interface of Zn0.9375Mg0.0625S0.0625Se0.9375 with Zn0.5625Cd0.4375S0.875Te0.125, strained to GaAs (110) | HSE06 with spin–orbit coupling | conduction-band offset (Zn0.5625Cd0.4375S0.875Te0.125 minus Zn0.9375Mg0.0625S0.0625Se0.9375) -0.291 eV | valence-band offset (Zn0.9375Mg0.0625S0.0625Se0.9375 minus Zn0.5625Cd0.4375S0.875Te0.125) -0.049 eV | calculated band gap of Zn0.9375Mg0.0625S0.0625Se0.9375 2.398 eV | calculated band gap of Zn0.5625Cd0.4375S0.875Te0.125 2.058 eV
In0.25Al0.75As/In0.8125Al0.1875As on InP(001) | HSE06 with spin–orbit coupling | conduction-band offset (In0.8125Al0.1875As minus In0.25Al0.75As) -0.709 eV | valence-band offset (In0.25Al0.75As minus In0.8125Al0.1875As) -0.293 eV | calculated band gap of In0.25Al0.75As 1.753 eV | calculated band gap of In0.8125Al0.1875As 0.751 eV